Calculated properties

We ran HSE06 ΔSCF on r2SCAN geometries on a Ga atom (with a share of the trapped electrons; neighbours O at 1.84, 1.89 and 2.04 Å; H at 2.20 Å; nearest metal Ga at 2.39 Å; 1.92 Å from the defect) at an O vacancy holding one H (charge -1; as H on metal; the missing O was bonded to 3 Ga; nearest metals Ga at 1.9 Å, Ga at 2.0 Å, Ga at 2.5 Å, Ga at 2.9 Å and Zn at 3.0 Å) in amorphous Ga-Zn-O with Ga:Zn = 5:1 (remark: not checked against measurements; a learned potential made the glass; metals trap two of the electrons; includes a lasting rearrangement of the glass; without the cell's charged background, about 0.2 eV higher per unit of positive charge) and found that its ΔBE(Ga 2p) relative to the Ga mean in the defect-free film is -0.94 eV.

We ran r2SCAN ΔSCF on a Ga atom (neighbours O at 1.84, 1.85, 2.06 and 2.09 Å; H at 1.60 Å; nearest metal Zn at 2.98 Å; 1.6 Å from the defect) at an O vacancy holding one H (charge -1; as H on metal; the missing O was bonded to 3 In and 1 Ga; nearest metals Ga at 2.0 Å, In at 2.3 Å, In at 2.3 Å, In at 2.4 Å and Ga at 2.8 Å) in amorphous InGaZnO_x (In/Ga/Zn molar ratio 2/3/1) (remark: not checked against measurements; a learned potential made the glass; it may ionize in a larger cell; metals trap two of the electrons, and in HSE06 such forms are almost never as stable as charge +1; includes a lasting rearrangement of the glass; without the cell's charged background, about 0.2 eV higher per unit of positive charge) and found that its ΔBE(Ga 2p) relative to the Ga mean in the defect-free film is -0.43 eV.

When a Ga atom (neighbours O at 1.83, 1.88, 1.89 and 1.89 Å; nearest metal Ga at 3.10 Å; 1.94 Å from the defect) at an O vacancy (charge +2; the missing O was bonded to 2 In and 1 Ga; nearest metals Ga at 1.9 Å, In at 2.5 Å, In at 2.8 Å, In at 3.2 Å and In at 3.6 Å) in amorphous In-Ga-O with In:Ga = 2:1 is calculated with r2SCAN ΔSCF (remark: not checked against measurements; a learned potential made the glass; includes a lasting rearrangement of the glass; without the cell's charged background, about 0.2 eV higher per unit of positive charge), the ΔBE(Ga 2p) relative to the Ga mean in the defect-free film is 0.16 eV.